First-principles data

the non-polar Pbcn phase of Hf₀.₇₅Zr₀.₂₅O₂ with 6.25% of the cations replaced by Ga and 1.56% of the O sites vacant for charge compensation (stress-free, one quasi-random Hf23Zr7Ga2O63 cell) was studied in HSE06 on r2SCAN+rVV10 geometries (remark: not checked against measurements), where its ΔE relative to the polar Pca2_1 phase equals 10.3 meV per formula unit.
Within LDA, P21/c-phase ZrO₂ with 6.25% of cation sites La, 6.25% of cation sites Sc and 3.12% of O sites vacant to compensate charge (stress-free, one quasi-random Zr28La2Sc2O62 cell) (remark: not checked against measurements; a more distorted form of the stress-free polar phase is lower) is found to have a ΔE relative to the polar Pca2_1 phase of -20.0 meV per formula unit.
Within HSE06 on r2SCAN+rVV10 geometries, antipolar orthorhombic (Pbca) ZrO2 with Se on 1.56% of the anion sites (stress-free, Zr32O63Se cell) (remark: not checked against measurements) is found to have a ΔE relative to the polar Pca2_1 phase of -10.2 meV per formula unit.
Within r2SCAN, m-phase Hf₀.₅Zr₀.₅O₂ (P21/c) containing lanthanum at 3.12% and phosphorus at 3.12% of all cations (stress-free, one quasi-random Hf15Zr15LaPO64 cell) (remark: not checked against measurements) is found to have a ΔE relative to the polar Pca2_1 phase of -31.7 meV per formula unit.
monoclinic (P21/c) Hf0.5Zr0.5O2 with N on 1.56% of the anion sites and F on 1.56% of the anion sites (stress-free, one quasi-random Hf16Zr16O62NF cell) was studied in r2SCAN+rVV10 (remark: not checked against measurements), where its ΔE relative to the polar Pca2_1 phase equals -41.3 meV per formula unit.
C-doped monoclinic Hf₀.₅Zr₀.₅O₂ (P21/c) with C on 1.56% of anion sites and charge-compensating vacancies on 1.56% of O sites (stress-free, one quasi-random Hf16Zr16CO62 cell) was studied in HSE06 on r2SCAN+rVV10 geometries (remark: not checked against measurements), where its ΔE relative to the polar Pca2_1 phase equals -77.1 meV per formula unit.
Within LDA, antipolar orthorhombic (Pbca) HfO2 with Si on 3.12% of the cation sites and Sn on 3.12% of the cation sites (stress-free, one quasi-random Hf30SiSnO64 cell) (remark: not checked against measurements) is found to have a ΔE relative to the polar Pca2_1 phase of -4.9 meV per formula unit.